amorphous InGaO_x (In/Ga = 2/1), Ga atom (bonded to 5 O; 3.67 Å from the defect) at an O vacancy holding one H (charge +1; as H on metal; the missing O was bonded to 3 In and 1 Ga; nearest metals In at 2.1 Å, Ga at 2.1 Å, In at 2.4 Å, In at 2.6 Å and In at 3.3 Å); r2SCAN (remark: such values missed their lab check; a learned potential made the glass); ⁷¹Ga C_Q: -13.8 MHz; asymmetry parameter η of the electric field gradient tensor: 0.56
CH3CH(CH3)NH(a) → CH3CH(CH3)N(a) + H(a) on NiAl(110)-Al/Ni; RPBE//rev-vdW-DF2; E_a from the adsorbed reactant: 1.00 eV